{"formula": "free-standing rhombohedral (R3) HfO2(111) slab with 3 cation layers", "case": "indexed on a 5.1 × 5.1 × 5.1 Å cell, bare, faces named by its polarization as cut", "xc": "r2SCAN+rVV10", "remark": "not checked against measurements; the film left that phase as it relaxed, and what it became depends on the search", "separation of cation layers 1 and 2 (layer 1 at the face with positive polarization charge) [Å]": 2.892, "separation of cation layers 2 and 3 (layer 1 at the face with positive polarization charge) [Å]": 2.892}
{"formula": "CH2CO* dissociation to CH2C* + O* at the (111) surface of rhodium", "xc": "harmonic transition-state theory on rev-vdW-DF2", "remark": "this method missed its lab check on barriers", "log10 k_f(200 °C) in s⁻¹": -0.8, "log10 k_f(300 °C) in s⁻¹": 1.6, "log10 k_f(400 °C) in s⁻¹": 3.3, "log10 of the reverse rate constant in s⁻¹ at 300 °C, per site at unit coverages": -0.8, "reactive sticking coefficient at 300 °C (log10)": -1.1}
{"formula": "ScAl3(2 2 1) surface", "case": "L12 structure, unreconstructed, vicinal to (111), lowest-energy edge termination in PBEsol at midway chemical potentials, whose least coordinated atom is Sc with 7 neighbours, with 0.33 more Sc atoms per period than the crystal and its terraces would have", "xc": "PBEsol", "remark": "not checked against measurements", "WF [eV]": 4.0}
{"formula": "amorphous In-Ga-Zn oxide (In:Ga:Zn = 3:2:1)", "case": "O atom (bonded to 1 In, 1 Ga and 2 Zn at 2.04 to 2.24 Å), defect-free, quenched sample 2", "xc": "HSE06 on r2SCAN geometries", "remark": "such values missed their lab check; a learned potential made the glass", "¹⁷O NMR quadrupolar coupling parameter C_Q [MHz]": -1.18}
{"formula": "Cu2O(100) with 5.6×10¹⁴ cm⁻² bridging OH (copper native oxide model)", "case": "tricarbonyl(trimethylenemethane)ruthenium adsorbed on a full inhibitor layer of acetic acid (bound by AcOH + OH* → C2H3O2* + H2O; 5.6 per nm²), less one molecule per cell,, 1.43 nm² cell", "xc": "transition-state theory on rev-vdW-DF2//r2SCAN+rVV10", "remark": "not checked against measurements; with estimated vibrations", "log10 of the molecular desorption rate constant in s⁻¹ at 150 °C": 12.2}
{"formula": "LiF(100) surface", "case": "ligand transfer F* + HCl → Cl* + HF, which hands Cl to a top Li atom (originally bonded to 5 F), 1.18 nm² cell", "xc": "RPBE//r2SCAN+rVV10", "remark": "r2SCAN+rVV10 missed its lab check on barriers; a lower path may exist", "activation energy from the adsorbed state [eV]": 0.68, "E_TS relative to the separated reactants [eV]": 0.63, "E_a,rev (from the adsorbed products) [eV]": 0.38}
{"formula": "isolated slab with 3 metal-atom layers built from bulk P42/nmc ZrO2 in the (101) orientation", "case": "indexed on a 3.6 × 3.6 × 5.2 Å cell, bare", "xc": "LDA on r2SCAN+rVV10 geometries", "remark": "not checked against measurements", "E_surf (mean of both faces) [J m-2]": 1.4, "energy measured from that of the bulk P21/c monoclinic structure [meV per cation]": 720.0, "energy of the parent bulk crystal relative to the bulk monoclinic (P21/c) phase [meV per cation]": 54.7, "abs. face-to-face vacuum-level offset [eV]": 0.00}
{"formula": "wurtzite GaN with 33.3% Sc on the cation sublattice", "case": "(0001) film at +3% biaxial strain, one quasi-random Ga32Sc16N48 cell", "xc": "PBEsol", "remark": "not checked against measurements", "longitudinal bulk acoustic wave velocity along the c axis, open circuit [km s⁻¹]": 6.55}
{"formula": "amorphous InGaZnO4", "case": "Zn atom (bonded to 4 O; 3.28 Å from the defect) at interstitial H (charge +1; as a hydroxyl; nearest metals Ga at 2.4 Å, Ga at 2.5 Å, In at 2.5 Å, In at 2.6 Å and Zn at 3.3 Å)", "xc": "LAK on r2SCAN geometries", "remark": "such values missed their lab check; a learned potential made the glass", "⁶⁷Zn NQCC (C_Q) [MHz]": -20.5}
{"formula": "amorphous Al2O3 with 7.2 OH per nm²", "case": "MoCl5 adsorbed on a full inhibitor layer of acetic acid (bound by AcOH + OH* → C2H3O2* + H2O; 5.4 per nm²), 1.11 nm² cell", "xc": "transition-state theory on rev-vdW-DF2//r2SCAN+rVV10", "remark": "not checked against measurements; one patch of a glass that a learned potential made; the reference layer relaxed to a lower form; the slab has a lower form; with estimated vibrations", "Arrhenius desorption activation energy of the intact molecule at 400 °C [eV]": 0.84, "log10 of the molecular desorption rate constant in s⁻¹ at 250 °C": 11.3, "log10 of the molecular desorption rate constant in s⁻¹ at 400 °C": 13.1}
{"formula": "the gas-phase dissociation SnCl3(NSi2H6) → SnCl3 + NSi2H6", "xc": "PBE0-D3(BJ)//ωB97X-D3(BJ)", "remark": "not checked against measurements", "0 K bond dissociation energy [eV]": 3.16}
{"formula": "a stack of WS2, MoS2 and WS2 (bottom to top) in AbA BcB CbC stacking", "case": "sites lettered from the bottom, anions in capitals, strained to a common lattice", "xc": "rev-vdW-DF2", "remark": "not checked against measurements", "E_v vs. top-surface vacuum level [eV]": -5.527, "conduction-band minimum (CBM) measured from the upper-surface vacuum level [eV]": -4.404}